{"compound": "bare monoclinic ZrO2(-111)", "system": "Si atom (bonded to H and 3 C) of intact adsorbed SiHMe3, coverage 0.75 per nm²", "method": "r2SCAN+rVV10", "remark": "at best metastable, as a reacted form is lower", "bond length Si-H [Å]": 1.51, "bond length Si-C [Å]": 1.86, "height above the adsorbate-free surface's top heavy atom [Å]": 2.0}
{"compound": "bare Au(111) surface", "system": "Si atom (in SiH3; bonded to 3 H, and to Au of the surface) of the adsorbed product of the step SiH4 → SiH3* + H*, areal coverage of 0.86 per square nanometer", "method": "r2SCAN+rVV10", "remark": "the real surface's full reconstruction is left out; the product may have lower forms", "bond length Si-H [Å]": 1.48, "bond length Si-Au (to the surface) [Å]": 2.37, "height above the adsorbate-free surface's top heavy atom [Å]": 2.5}